Simulation summary

DFT (r2SCAN) gives SrCu6Al (Immm) an Al NQCC (absolute value) of 6.39 MHz and a highest zero-field quadrupole resonance frequency of the Al nuclei of 1.72 MHz.
DFT (r2SCAN) gives La5Ga2Ge (I4/mcm) a Ge NQCC (absolute value) of 15.5 MHz and a highest zero-field quadrupole resonance frequency of the Ge nuclei of 2.59 MHz.
DFT (r2SCAN) gives NaGa(TeO3)2 (Pbca) a Ga NQCC (absolute value) of 15.6 MHz and a highest zero-field quadrupole resonance frequency of the Ga nuclei of 8.26 MHz.
DFT (r2SCAN) predicts that sodium bismuth sulfide (R-3m) has a Bi NQCC (absolute value) of 34.4 MHz, a highest zero-field quadrupole resonance frequency of the Bi nuclei of 5.74 MHz, a Vzz(S) of -0.181 ×10²¹ V/m², an electric field gradient asymmetry η at the sulfur nucleus of 0.00, a S NQCC (absolute value) of 0.304 MHz and a highest zero-field quadrupole resonance frequency of the S nuclei of 0.152 MHz.
DFT (r2SCAN) gives NaLi2InCl6 (R3) an In NQCC (absolute value) of 1.73 MHz and a highest zero-field quadrupole resonance frequency of the In nuclei of 0.288 MHz.
r2SCAN+rVV10 gives KSb4F13 (I4/m) a Sb NQCC (absolute value) of 488 MHz and a highest zero-field quadrupole resonance frequency of the Sb nuclei of 146 MHz.
DFT (r2SCAN) gives RbK(BH4)2 (R-3m) a K NQCC (absolute value) of 0.155 MHz, a highest zero-field quadrupole resonance frequency of the K nuclei of 0.077 MHz, a Vzz(B) of -0.045 ×10²¹ V/m², an electric field gradient asymmetry η at the boron nucleus of 0.00, a B NQCC (absolute value) of 0.045 MHz and a highest zero-field quadrupole resonance frequency of the B nuclei of 0.022 MHz.
r2SCAN+U predicts that brackebuschite (Pb2MnV2O8(OH)) has a H NQCC (absolute value) of 0.198 MHz and a highest zero-field quadrupole resonance frequency of the H nuclei of 0.151 MHz.
DFT (r2SCAN) predicts that calcium sulfite (P2_1/m) has a S NQCC (absolute value) of 34.9 MHz and a highest zero-field quadrupole resonance frequency of the S nuclei of 17.4 MHz.
DFT (r2SCAN) gives Mn4ZnInC2 (P-6m2) an In NQCC (absolute value) of 246 MHz, a highest zero-field quadrupole resonance frequency of the In nuclei of 41.0 MHz, a Vzz(C) of 0.48 ×10²¹ V/m² and an electric field gradient asymmetry η at the carbon nucleus of 0.00.
DFT (r2SCAN) gives Sr2MgRh3Zn4 (P-4m2) a Mg NQCC (absolute value) of 7.58 MHz and a highest zero-field quadrupole resonance frequency of the Mg nuclei of 2.27 MHz.
DFT (r2SCAN) predicts that SrIr2B2 (Fddd) has a B NQCC (absolute value) of 1.20 MHz and a highest zero-field quadrupole resonance frequency of the B nuclei of 0.687 MHz.
DFT (r2SCAN) predicts that Zr2Ru5InSi2 (P4/mbm) has an In NQCC (absolute value) of 101 MHz, a highest zero-field quadrupole resonance frequency of the In nuclei of 16.9 MHz, a Vzz(Si) of 1.20 ×10²¹ V/m² and an electric field gradient asymmetry η at the silicon nucleus of 0.51.
DFT (r2SCAN) predicts that La2Pd3ZnSi4 (P-4m2) has a Zn NQCC (absolute value) of 8.27 MHz and a highest zero-field quadrupole resonance frequency of the Zn nuclei of 2.48 MHz.
r2SCAN+rVV10 gives KTlNbCl6 (P-31c) a Cl NQCC (absolute value) of 15.6 MHz and a highest zero-field quadrupole resonance frequency of the Cl nuclei of 8.52 MHz.
r2SCAN+rVV10 predicts that CsMnPuS3 (Cmcm) has a Mn NQCC (absolute value) of 35.6 MHz and a highest zero-field quadrupole resonance frequency of the Mn nuclei of 10.3 MHz.